First-principles data

crystal; system; method; remark; result
*Rh(CH2CHCHCH2) + *O → *Rh(CH2CHCCH2) + *OH on Rh(211); -; rev-vdW-DF2; this method missed its lab check; ΔE‡ from the separately adsorbed reactants 1.64 eV
Si–Cl bond cleavage in Si(OH)3-Cl by HF2⁻ in aqueous solution; extra explicit waters: 3, etchant: 1 M, mechanism: associative; DLPNO-CCSD(T)/CBS//B3LYP-D4 plus ωB97M-V/SMD solvation; this method missed its lab check; "ΔG(separated reactants → reactant complex) at 25 °C 7.0 kJ/mol; Gibbs energy of activation for TS1 measured from the separated reactants (Si-F formation and H transfer, 25 °C) 30.2 kJ/mol; G_rel of the intermediate (adduct, 25 °C, separated reactants as reference) -3.4 kJ/mol; ΔG_TS2 relative to the free reactants (Si-Cl breaking, T = 25 °C) 1.2 kJ/mol; Gibbs free energy change from the separated reactants to the product complex at 25 °C -63.5 kJ/mol"
interstitial Mg impurity in hydrogenated silicon nitride dielectric (amorphous SiN:H, [H] = 20 at.%); charge 0 e, most stable site in each amorphous cell, cell-averaged; r2SCAN meta-GGA; "not checked against measurements; the glass is a bond-switching model; the guest binds to a flaw of the glass in some cells"; "solution energy with bulk magnesium as the reference state -0.90 eV; solution energy relative to a free Mg atom -2.61 eV"
interstitial H in a stack of orthorhombic Hf0.5Zr0.5O2 between TiN(111) electrodes; 8.0 Å from the electrode's outer plane at interface 1, in the orthorhombic Hf0.5Zr0.5O2, 6.3×10¹³ per cm²; HSE06 hybrid DFT; "one site in one model; includes a wider rearrangement of the stack; run without spin; only one void was searched; not checked against measurements"; E_form (E_F = electrode Fermi level, μ referenced to molecular H2) 0.30 eV